{"compound": "TaPdZn2", "space_group": "P4/mmm", "method": "r2SCAN", "plasma energy [eV]": 5.33, "Fermi velocity v_F (rms) [×10⁵ m/s]": 6.62, "ρλ [×10⁻¹⁶ Ω m²]": 12.1, "minimum unscreened plasma frequency [eV]": 5.27, "highest plasma frequency ω_p in any direction [eV]": 5.35, "product of resistivity and electron mean free path along the most favourable axis [×10⁻¹⁶ Ω m²]": 11.8}
{"compound": "monoclinic La3Ir2Zn4", "space_group": "No. 12", "system": "193Ir Mössbauer spectrum", "method": "r2SCAN", "chemical isomer shift of Ir relative to iridium metal [mm/s]": 1.66}